We ran LDA on r²SCAN+rVV10 geometries on a freestanding (1̄11)-oriented monoclinic HfO₂ (P21/c) thin film with a thickness of 6 cation layers (bare, doped with 1 N for O and 1 F for O per 44 Å² cell, dopants in the middle layers) (remark: not checked against measurements) and found that its solution energy (taking up HF and NH3 and giving off H2O) is 1.676 eV per N and its magnitude of the change on doping in the vacuum-level step is 0.11 eV.